{"formula": "amorphous InGaZnO4 with a low mass density of 5.53 g cm⁻³", "case": "Zn atom (with a share of the trapped electrons; neighbours O at 1.93 and 1.97 Å; nearest metal Ga at 2.34 Å; 1.66 Å from the defect) at an O vacancy (charge 0; the missing O was bonded to 2 Ga and 3 Zn; nearest metals Zn at 1.7 Å, Ga at 1.7 Å, Ga at 2.3 Å, Zn at 2.4 Å and Zn at 2.5 Å)", "xc": "r2SCAN", "remark": "such values missed their lab check; a learned potential made the glass", "quadrupole coupling C_Q of ⁶⁷Zn [MHz]": 47.6, "field-gradient asymmetry η": 0.65}
{"formula": "a-In-Zn-O (cation ratio In:Zn = 1:3)", "case": "Zn atom (neighbours O at 1.90, 1.93 and 2.11 Å; H at 1.55 Å; nearest metal Zn at 2.55 Å; 1.55 Å from the defect) at an O vacancy holding one H (charge -1; as H on metal; the missing O was bonded to 1 In and 3 Zn; nearest metals Zn at 1.5 Å, Zn at 2.0 Å, Zn at 2.1 Å, In at 2.1 Å and In at 3.5 Å)", "xc": "r2SCAN", "remark": "such values missed their lab check; a learned potential made the glass; it may ionize in a larger cell; metals trap two of the electrons, and in HSE06 such forms are almost never as stable as charge +1; the sign means little, as η is near 1", "quadrupole coupling C_Q of ⁶⁷Zn [MHz]": -27.9, "field-gradient asymmetry η": 0.89}
{"formula": "a-In-Zn-O (cation ratio In:Zn = 1:1)", "case": "Zn atom (bonded to 4 O; 3.78 Å from the defect) at interstitial H (charge -1; as a hydroxyl; nearest metals In at 2.7 Å, In at 2.7 Å, In at 2.9 Å, In at 3.1 Å and Zn at 3.1 Å)", "xc": "HSE06 on r2SCAN geometries", "remark": "such values missed their lab check; a learned potential made the glass; it may ionize in a larger cell; metals trap two of the electrons, and in HSE06 such forms are almost never as stable as charge +1; includes a lasting rearrangement of the glass", "quadrupole coupling C_Q of ⁶⁷Zn [MHz]": 9.5}
{"formula": "a-InGaZnO (In:Ga:Zn = 1:3:2)", "case": "Zn atom (bonded to 4 O at 1.96 to 2.02 Å), pristine structure from quench run 2", "xc": "LAK on r2SCAN geometries", "remark": "such values missed their lab check; a learned potential made the glass", "quadrupole coupling C_Q of ⁶⁷Zn [MHz]": 13.4}
{"formula": "a-InGaZnO (In:Ga:Zn = 1:1:2)", "case": "Zn atom (bonded to 5 O at 1.92 to 2.33 Å), pristine structure from quench run 4", "xc": "r2SCAN with semicore states", "remark": "such values missed their lab check; a learned potential made the glass; the sign means little, as η is near 1", "quadrupole coupling C_Q of ⁶⁷Zn [MHz]": 27.9}
{"formula": "a-Ga-Zn-O (cation ratio Ga:Zn = 1:1)", "case": "Zn atom (bonded to 5 O; 3.71 Å from the defect) at interstitial H (charge -1; as a hydroxyl; nearest metals Ga at 2.4 Å, Ga at 2.5 Å, Zn at 2.5 Å, Ga at 2.7 Å and Ga at 2.9 Å)", "xc": "LAK on r2SCAN geometries", "remark": "such values missed their lab check; a learned potential made the glass; metals trap two of the electrons, and in HSE06 such forms are almost never as stable as charge +1; includes a lasting rearrangement of the glass", "quadrupole coupling C_Q of ⁶⁷Zn [MHz]": 13.4}
{"formula": "amorphous In-Ga-Zn oxide (In:Ga:Zn = 5:1:6)", "case": "Zn atom (bonded to 4 O at 1.90 to 2.06 Å) (the higher in coupling of 2 such), defect-free, quenched sample 2", "xc": "LAK on r2SCAN geometries", "remark": "such values missed their lab check; a learned potential made the glass", "quadrupole coupling C_Q of ⁶⁷Zn [MHz]": 21.8}
{"formula": "a-InGaZnO (In:Ga:Zn = 1:3:6)", "case": "Zn atom (bonded to 4 O; 2.96 Å from the defect) at an O vacancy (charge 0; the missing O was bonded to 1 In and 2 Zn; nearest metals Zn at 1.6 Å, Zn at 1.7 Å, In at 1.9 Å, Zn at 3.0 Å and Zn at 3.0 Å)", "xc": "HSE06 on r2SCAN geometries", "remark": "such values missed their lab check; a learned potential made the glass", "quadrupole coupling C_Q of ⁶⁷Zn [MHz]": -19.0}
{"formula": "a-InGaZnO (In:Ga:Zn = 4:1:1)", "case": "Zn atom (bonded to 4 O; 2.18 Å from the defect) at interstitial H (charge +1; as a hydroxyl; nearest metals Zn at 2.2 Å, Zn at 2.3 Å, In at 2.7 Å, In at 2.7 Å and In at 2.8 Å)", "xc": "HSE06 on r2SCAN geometries", "remark": "such values missed their lab check; a learned potential made the glass; includes a lasting rearrangement of the glass", "quadrupole coupling C_Q of ⁶⁷Zn [MHz]": 18.6}
{"formula": "amorphous In-Ga-Zn oxide (In:Ga:Zn = 1:1:4)", "case": "Zn atom (bonded to 4 O at 1.95 to 2.07 Å), defect-free, quenched sample 4", "xc": "LAK on r2SCAN geometries", "remark": "such values missed their lab check; a learned potential made the glass; the sign means little, as η is near 1", "quadrupole coupling C_Q of ⁶⁷Zn [MHz]": -15.8}
{"formula": "amorphous In-Ga-Zn oxide (In:Ga:Zn = 3:1:2)", "case": "Zn atom (bonded to 4 O; 3.55 Å from the defect) at an O vacancy (charge 0; the missing O was bonded to 3 In and 1 Zn; nearest metals Zn at 1.5 Å, In at 2.0 Å, In at 2.4 Å, In at 2.7 Å and In at 3.4 Å)", "xc": "LAK on r2SCAN geometries", "remark": "such values missed their lab check; a learned potential made the glass; includes a lasting rearrangement of the glass", "quadrupole coupling C_Q of ⁶⁷Zn [MHz]": -30.6}
{"formula": "amorphous In-Ga-Zn oxide (In:Ga:Zn = 3:1:1)", "case": "Zn atom (bonded to 4 O; to 5 O without the defect; 2.61 Å from the defect) at an O vacancy (charge 0; the missing O was bonded to 2 In and 2 Zn; nearest metals In at 1.7 Å, Zn at 2.1 Å, In at 2.2 Å, Zn at 2.6 Å and Ga at 3.2 Å)", "xc": "HSE06 on r2SCAN geometries", "remark": "such values missed their lab check; a learned potential made the glass", "quadrupole coupling C_Q of ⁶⁷Zn [MHz]": 15.0}
{"formula": "a-In-Zn-O (cation ratio In:Zn = 1:2)", "case": "Zn atom (bonded to 4 O; 2.45 Å from the defect) at interstitial H (charge +1; as a hydroxyl; nearest metals Zn at 2.3 Å, Zn at 2.4 Å, In at 2.4 Å, Zn at 2.4 Å and In at 2.8 Å)", "xc": "LAK on r2SCAN geometries", "remark": "such values missed their lab check; a learned potential made the glass", "quadrupole coupling C_Q of ⁶⁷Zn [MHz]": -27.2}
{"formula": "amorphous In-Ga-Zn oxide (In:Ga:Zn = 5:1:3)", "case": "Zn atom (bonded to 5 O; 3.55 Å from the defect) at an O vacancy (charge 0; the missing O was bonded to 2 In, 1 Ga and 1 Zn; nearest metals Ga at 1.7 Å, Zn at 1.7 Å, In at 2.5 Å, In at 3.0 Å and Ga at 3.5 Å)", "xc": "HSE06 on r2SCAN geometries", "remark": "such values missed their lab check; a learned potential made the glass", "quadrupole coupling C_Q of ⁶⁷Zn [MHz]": -12.6}
{"formula": "a-Ga-Zn-O (cation ratio Ga:Zn = 1:2)", "case": "Zn atom (bonded to 4 O at 1.92 to 2.11 Å), pristine structure from quench run 1", "xc": "r2SCAN", "remark": "such values missed their lab check; a learned potential made the glass", "quadrupole coupling C_Q of ⁶⁷Zn [MHz]": 20.4, "field-gradient asymmetry η": 0.47}
{"formula": "a-InGaZnO (In:Ga:Zn = 1:2:1)", "case": "Zn atom (bonded to 4 O; 2.35 Å from the defect) at interstitial H (charge +1; as a hydroxyl; nearest metals Zn at 2.4 Å, Ga at 2.4 Å, In at 2.4 Å, Ga at 2.8 Å and In at 2.8 Å)", "xc": "r2SCAN", "remark": "such values missed their lab check; a learned potential made the glass", "quadrupole coupling C_Q of ⁶⁷Zn [MHz]": -24.4, "field-gradient asymmetry η": 0.52}
{"formula": "a-In-Zn-O (cation ratio In:Zn = 1:5)", "case": "Zn atom (bonded to 4 O at 1.93 to 2.05 Å), pristine structure from quench run 1", "xc": "HSE06 on r2SCAN geometries", "remark": "such values missed their lab check; a learned potential made the glass", "quadrupole coupling C_Q of ⁶⁷Zn [MHz]": 19.9}
{"formula": "a-InGaZnO (In:Ga:Zn = 10:1:1)", "case": "Zn atom (bonded to 4 O; 2.31 Å from the defect) at interstitial H (charge -1; as H on metal; nearest metals In at 1.7 Å, In at 2.2 Å, Zn at 2.3 Å, Zn at 3.4 Å and In at 3.5 Å)", "xc": "r2SCAN", "remark": "such values missed their lab check; a learned potential made the glass; usually not the lowest form at this charge; includes a lasting rearrangement of the glass", "quadrupole coupling C_Q of ⁶⁷Zn [MHz]": 17.2, "field-gradient asymmetry η": 0.79}